Formula  Symmetry  Theory  Remark  Result
Li2V5O12  #1  r2SCAN+U  -  density 2.90 g/cm³; energy above competing phases 74 meV/atom
LiCrVF6  P42nm  r2SCAN+U  -  calculated least direct gap 1.14 eV
BaLa2I8  #12  HSE  -  calculated band gap 3.3 eV
Na2SnSiO5  #129  r²SCAN  -  density 4.09 g/cm³; energy above competing phases 38 meV/atom; cohesive energy 4.99 eV/atom
BaBeSi  #194  r²SCAN  -  net moment 0.0 μB per atom
Ba3Hf2ZrO9  P63/mmc  HSE  -  energy of formation -3.4 eV per atom
LiFe6Ge4  #166  GGA-PBE  -  calculated band gap 0.0 eV
CuB3Se5  #1  HSE  -  calculated least direct gap 2.90 eV
Cr2O3  R-3c  r2SCAN+rVV10  -  net moment 0.0 μB per atom
Pa(BH4)4  #121  r²SCAN  the magnetic order is undecided  net moment 0.0 μB per atom
PbGeO3  P-31c  r2SCAN+rVV10  -  calculated least direct gap 3.49 eV
Rb3ScAs2O6  #164  r²SCAN  -  density 4.30 g/cm³; energy above competing phases 1 meV/atom; cohesive energy 4.56 eV/atom